| Formula | Case | Functional | Remark | Adsorption energy (negative if bound) [eV] |
|---|---|---|---|---|
| pyridine adsorbed on α-cristobalite SiO2(101) with 4.9 Si-CH3 per nm² | 0.61 intact molecules per nm² | RPA+rSE@PBEsol//r²SCAN+rVV10 | not checked against measurements | -0.33 |